Calculated properties

Task: estimate the revTPSS result for tetragonal O2Zr(100) surface (12.7 Å slab).
Answer: valence band maximum below the vacuum level 5.52 eV

Task: estimate the DFT-LDA result for a sheet of ZrSSe (P3m1) (5 layers) (remark: doubtful).
Answer: electron affinity χ 5.72 eV

Q: What does DFT-LDA give for a neutral S vacancy (site 3 of 4) in W3MoS8 (Pmm2) (24-atom cell, from the pure elements) (remark: doubtful: it includes the strain energy of another functional's geometry)?
A: The formation energy E_f is 3.69 eV.

Task: estimate the GGA-PBE result for Al_Si in C3GeSi4 (P-43m) (6.25% Al substitution).
Answer: density of states within about 0.4 eV of the Fermi energy 0.187 states/eV per atom